Simulation summary

## a bilayer of GaSe-type GaInSe2 (Se-Ga-In-Se from the bottom) on SnSe2 in AbC BaaB stacking, sites lettered from the bottom, anions in capitals, strained to a common lattice
r2SCAN+rVV10 results
remark: not checked against measurements
energy relative to AbC AccA stacking: 4.69 meV per unit cell
vertical separation between the closest atomic planes of neighboring layers: 3.193 Å
dipole potential step (upper vacuum relative to lower vacuum): -265.5 mV
rigid-layer shear (C) mode frequency: 13.6 1/cm
LB mode frequency (rigid-layer approximation): 24.0 1/cm
transferred electron density Δn (bottom layer → top layer): -0.62 ×10¹² cm⁻²